We ran r²SCAN on LiBa₂₄Sb₆I₂₉ [Cm] and found that its magnetization M is 0.00 μB/atom.